According to PBEsol+DMFT, orthorhombic Rh2LiGe (Immm, orthorhombic) has a largest local d moment surviving at long times in the paramagnet of 0.050 Bohr magnetons, a largest instantaneous d-shell moment m_inst of 1.143 Bohr magnetons and a mass enhancement factor of 1.109.
At the PBEsol+DMFT level, BaSrNb2O6 (Fm-3m) shows a largest local d moment surviving at long times in the paramagnet of 0.178 Bohr magnetons, a largest instantaneous d-shell moment m_inst of 1.490 Bohr magnetons and a mass enhancement factor of 1.227.
According to PBEsol+DMFT, B27 TiSi has a largest local d moment surviving at long times in the paramagnet of 0.000 Bohr magnetons, a largest instantaneous d-shell moment m_inst of 1.638 Bohr magnetons and a mass enhancement factor of 1.137.
According to PBEsol+DMFT, MnGaGe (P4/nmm) has a largest local d moment surviving at long times in the paramagnet of 2.416 Bohr magnetons and a largest instantaneous d-shell moment m_inst of 2.905 Bohr magnetons.
At the PBEsol+DMFT level, CoSn (Cmcm) shows a largest local d moment surviving at long times in the paramagnet of 0.258 Bohr magnetons, a largest instantaneous d-shell moment m_inst of 1.393 Bohr magnetons and a mass enhancement factor of 1.522.
At the PBEsol+DMFT level, orthorhombic ordered Fe2Sb0.5As0.5 (Imma, orthorhombic) shows a largest local d moment surviving at long times in the paramagnet of 2.146 Bohr magnetons and a largest instantaneous d-shell moment m_inst of 2.510 Bohr magnetons.
At the PBEsol+DMFT level, tetragonal RhZr2Mg (P4mm, tetragonal) shows a largest local d moment surviving at long times in the paramagnet of 0.041 Bohr magnetons, a largest instantaneous d-shell moment m_inst of 1.131 Bohr magnetons and a mass enhancement factor of 1.017.
According to PBEsol+DMFT, cubic Ru3ScC (Pm-3m, cubic) has a largest local d moment surviving at long times in the paramagnet of 0.088 Bohr magnetons, a largest instantaneous d-shell moment m_inst of 1.523 Bohr magnetons and a mass enhancement factor of 1.179.